vacancy-ordered double perovskite rubidium hexachlorozirconate / RS-DDH / calculated band gap 6.53 eV
AlBAs2 (P-4m2, no. 115), (001) biaxial strain, ε = +0.5% / HSE06 / calculated band gap 1.43 eV
Pb4S6SeTe (R3m, no. 160), cell parameters taken from Sn4S6SeTe / HSE06 / calculated band gap 0.00 eV
CeScSi (I4/mmm), -3% biaxial strain in the (001) plane / PBEsol / calculated band gap 0.00 eV
TiHfAu (P4/nmm, no. 129) / HSE06 / calculated band gap 0.00 eV
cubic zirconium mononitride, (111) biaxial strain, ε = -0.8% / HSE06 / calculated band gap 0.00 eV [observed: unstrained ZrN (NaCl type, Fm-3m): band gap = 0 eV (a metal, no gap)]
GaAl2P2As (I-4m2, no. 119), uniaxially strained by +3% along [110] / rSCAN / calculated band gap 1.74 eV
Na2LiSb (P63/mmc, no. 194) / vdW-DF3-opt1 / calculated band gap 0.76 eV